InGaZnO4 with an amorphous structure, H atom (of a hydroxyl; nearest O at 0.978 and 2.25 Å; its O has Ga at 1.93 Å (which has 4 O), Ga at 1.95 Å (5 O)) at interstitial H (charge +1; as a hydroxyl; nearest metals Ga at 2.4 Å, Ga at 2.5 Å, Zn at 2.7 Å, Ga at 3.0 Å and Ga at 3.1 Å)
functional: HSE06 on r2SCAN geometries
remark: such values missed their lab check, which had only other elements; a learned potential made the glass
quadrupolar coupling C_Q(²H): 0.261 MHz
asymmetry parameter η of the electric field gradient tensor: 0.08

amorphous HfO2 film surface with an areal OH density of 6.7/nm², reaction O-H* + Hf(NMe2)4 → O-Hf(NMe2)3* + HNMe2 (Hf(NMe2)4 = tetrakis(dimethylamido)hafnium) at a full inhibitor layer of pivalic acid (bound by tBuCOOH + OH* → C5H9O2* + H2O; 3.3 per nm²), less one molecule per cell,, in-plane cell area 1.19 nm²
functional: r2SCAN+rVV10
remark: not checked against measurements; one patch of a glass that a learned potential made
saddle-point energy relative to the isolated reactants: -0.16 eV
barrier height measured from the adsorbed state: 0.89 eV
ΔE‡ shift of the TS level by the inhibitor (inhibited − uninhibited, best site on each): 1.89 eV
energy of the adsorbed products relative to the separated reactants: -0.70 eV
ΔEr for non-interacting reactants going to non-interacting products: -0.89 eV

2H-AlN, V_N-H_i pair, charge +1, spin 1/2, about C1 symmetry, nucleus: Al with 3 N at 1.85 to 1.89 Å, with the most spin
functional: DFT-HSE06
remark: this charge is never the stable one; the isotropic part lacks core polarization
smallest-magnitude principal component of A(²⁷Al): 216 MHz
principal ²⁷Al hyperfine coupling of second-largest magnitude: 218 MHz
largest-magnitude principal component of A(²⁷Al): 285 MHz

O-deficient site (V_O) with 2 F added, close to the a-HfO2/a-InGa3Zn2O8 interface, 1.4 Å into the a-InGa3Zn2O8 from interface 1
functional: DFT-r2SCAN
remark: one site in one model; shallow levels aren't counted
most stable charge state over the full EF range of the a-InGa3Zn2O8 bandgap: 0.00 e

β-Si3N4, point defect Si_i, total spin moment of 1 μB in the -1 charge state and 0 μB in the -2 charge state
functional: DD-r2SCAN + one-dimensional multiphonon theory with HSE06 coupling
remark: other routes probably dominate; depends on where the coupling is taken; such values missed their lab check badly, and real capture can be far faster
direct non-radiative multiphonon capture cross-section for electrons at room temperature, defect initially in charge state -1: 4.9e-22 cm²

amorphous TiO2 with 4.1 OH per nm², reaction O-H* + Mo(MeCp)(CO)2(NO) → O-Mo(CO)2(NO)* + MeCpH (Mo(MeCp)(CO)2(NO) = dicarbonyl(methylcyclopentadienyl)(nitrosyl)molybdenum), 1.46 nm² cell, gas at 10 Pa
functional: transition-state theory on r2SCAN+rVV10
remark: this method missed its lab check on sticking probabilities; one patch of a glass that a learned potential made
log10(net TOF / s⁻¹) at 150 °C, without competing reactions: -4.2
log10(net TOF / s⁻¹) at 250 °C, without competing reactions: -2.8
log10(net TOF / s⁻¹) at 350 °C, without competing reactions: -2.1
log10(net TOF / s⁻¹) at 450 °C, without competing reactions: -1.8

one As atom filling a single Al vacancy in the top atomic layer of the Al-terminated (110) facet of Al3Ti
functional: rev-vdW-DF2
remark: this method missed its lab check on pure metals
reaction energy of As-for-Al substitution by AsH3 gas, with 3/2 H2(g) and solid Al as by-products: -1.73 eV
impurity segregation energy, E(this site) − E(same site type 5.4 Å deep): -0.65 eV

dissociation of adsorbed SiH2Cl2 into adsorbed SiH2Cl and adsorbed Cl on the Ru/Si-terminated (110) surface of CsCl-type RuSi
functional: r2SCAN+rVV10//rev-vdW-DF2
remark: not checked against measurements
reaction energy E_rxn, non-interacting separate adsorbates: 0.38 eV

gas-phase reaction SiH3(NMe2) + NH3 → SiH3(NH2) + HNMe2
functional: ωB97M(2)//PBE0-D3(BJ)
remark: not checked against measurements; the barrier from the reactants' complex may be much higher
one-step enthalpic barrier at 298 K, measured from the isolated reactants: 108.6 kJ mol⁻¹

interstitial H near the interface of SiO2 on Si0.75Ge0.25(001) strained to Si, 1.0 Å into the Si0.75Ge0.25 from interface 2, bonded to 1 O at charge +1, bonded to 1 Si at charge -1
functional: TASK
remark: one site in one model; shallow levels aren't counted; its depth differs with its charge
equilibrium charge state with EF = E_VBM of Si0.75Ge0.25: 1 e
equilibrium charge state with EF at the conduction band edge of Si0.75Ge0.25: -1 e

CoSi2 in Fm-3m, vacancy-mediated Li diffusion, Si-site substitutional–vacancy pair, vacancy also on the Si site
functional: DFT-r2SCAN
lithium Bader net charge in the minimum-energy state: 0.82 e
μ(Li) in the lowest-energy state: 0.0 Bohr magnetons
ΔV_rel (ground state): -5.3 Å3
nearest lithium-silicon separation in the lowest-energy state: 2.41 Å
nearest lithium-cobalt separation in the lowest-energy state: 2.46 Å

adlayer of atomic I on Al-terminated γ-TiAl(110), slab cell with a surface area of 1.37 nm²
functional: RPBE//rev-vdW-DF2
remark: not checked against measurements
mean energy of formation per adsorbate from I2(g) at 0.7 per nm²: -1.19 eV
mean energy of formation per adsorbate from I2(g) at 2.2 per nm²: -1.17 eV
mean energy of formation per adsorbate from I2(g) at 3.7 per nm²: -1.13 eV

amorphous InZnO_x (In/Zn = 1/1), O atom (bonded to 2 In and 1 Zn; 3.34 Å from the defect) at interstitial H (charge +1; as a hydroxyl; nearest metals Zn at 2.5 Å, Zn at 2.5 Å, In at 2.8 Å, In at 2.9 Å and In at 3.1 Å)
functional: DFT-r2SCAN
remark: not checked against measurements; a learned potential made the glass; without the cell's charged background, about 0.2 eV higher per unit of positive charge; with the core hole its sign may differ
O 1s binding energy shift without final-state effects, relative to the O average in the defect-free film: -0.12 eV
initial-state ΔBE(O 1s) vs. the same atom without the defect: 0.11 eV

O vacancy near the amorphous HfO2/amorphous InGaZnO4 interface, 1.5 Å into the amorphous HfO2 from interface 2, total charge 0, reaction: the O vacancy + H2 → 2 H on its cations
functional: r2SCAN+rVV10
remark: one path at one site in one model; the reactants have a lower arrangement; not checked against measurements
energy of the reaction-path starting point relative to the neutral site and H2 at infinite separation: 0.58 eV

beta-Ga2O3, point defect V_Ga, 4-coordinate Ga site, mean Ga–O bond length 1.84 Å, spin-only moments 1 μB (charge 0) and 2 μB (charge -1), charge 0 in a higher-lying local minimum
functional: DFT-r2SCAN
remark: one charge is never the lowest (negative U); may be a broken-symmetry spin state; from an extrapolated curve; such values missed their lab check
relaxation energy in charge state 0, from the equilibrium geometry of charge state -1: 0.72 eV
Huang–Rhys factor in charge state 0, starting from the geometry of charge state -1: 18

wurtzite ZnO in P63mc, V_Zn-H_i pair, charge -1, Cs symmetry, atom: the defect's H, with 1 O as neighbours
functional: DFT-r2SCAN
remark: further local modes may be missing
H···A distance (A = nearest acceptor faced by O–H, here O): 2.51 Å
R(O···O) to the nearest acceptor faced by the O–H group: 3.22 Å
O-H···O angle to the nearest acceptor that the O-H bond points toward: 129 degrees

TaSi2 in P6222, exactly stoichiometric
functional: PBEsol + transition-state theory with r2SCAN vibrations
remark: the same calculation in r2SCAN missed its lab check on diffusion in compounds; a lower path may exist
activation energy for net-transport (non-tracer) diffusion of Si in the basal plane at 300 °C: 2.63 eV
common logarithm of the basal-plane net-transport diffusivity (not the tracer value) of silicon in cm²/s at 100 °C: -37.3
common logarithm of the basal-plane net-transport diffusivity (not the tracer value) of silicon in cm²/s at 300 °C: -25.0
common logarithm of the basal-plane net-transport diffusivity (not the tracer value) of silicon in cm²/s at 400 °C: -21.5

unimolecular decomposition PO(OH)⁻ → O + P(OH)⁻ in vacuum
functional: ωB97M-V//ωB97X-D3(BJ)
remark: not checked against measurements
0 K dissociation energy: 6.84 eV

Se–Pb pair (neutral atoms, isolated), lowest electronic state located, positive if the negative end points away from Pb
functional: scalar-relativistic r2SCAN
dipole moment at R = 0.35 Å: -3.89 D
dipole moment at R = 0.4 Å: -3.03 D
dipole moment at R = 0.45 Å: 1.03 D
dipole moment at R = 0.5 Å: 4.15 D
dipole moment at R = 0.6 Å: 1.84 D
dipole moment at R = 0.7 Å: -3.17 D

atomistic model 2 of SiO2 on the (001) surface of silicon, regular Si-Si bond with added H (charge +1; 1.9 Å into the Si from the interface; nearest its centre are H at 0.3 Å, Si at 1.6 Å and Si at 1.6 Å) in a stack
functional: PBEsol on HSE06 geometries
remark: atoms' shifts narrowly missed their lab check; one small model of the interface
initial-state Si 2p XPS shift produced by the defect at a single atomic site 4.7 Å from its center: 0.34 eV
initial-state Si 2p XPS shift produced by the defect at a single atomic site 4.8 Å from its center: 0.34 eV
initial-state Si 2p XPS shift produced by the defect at a single atomic site 5.1 Å from its center: 0.33 eV
initial-state O 1s XPS shift produced by the defect at a single atomic site 5.4 Å from its center: 0.34 eV

the reaction SiF2I2* → SiFI2* + F* on Si-terminated C54-TiSi2(111)
functional: rev-vdW-DF2
remark: not checked against measurements
reaction energy E_rxn, non-interacting separate adsorbates: -0.59 eV

gaseous CuO2⁺, quintet, rearranged, cation of: copper dioxide
functional: ωB97X-D3(BJ)
harmonic frequency 1 of 4 (lowest to highest): 59 cm-1
harmonic frequency 2 of 4 (lowest to highest): 62 cm-1
harmonic frequency 3 of 4 (lowest to highest): 165 cm-1
harmonic frequency 4 of 4 (lowest to highest): 1720 cm-1

the gas-phase dissociative ionization e⁻ + SiMe2Cl2 → SiMeCl2 + CH3⁺ + 2 e⁻
functional: CCSD(T)//ωB97X-D3(BJ)
remark: not checked against measurements
reaction threshold energy from thermochemistry at 0 K: 13.80 eV

TiN in Fm-3m, C randomly substituted for N, 6% of N sites, equivalent to 2.9 per 100 total lattice sites
functional: DFT-PBEsol
electronic density of states at the Fermi energy, N(EF): 0.38 states/(eV atom)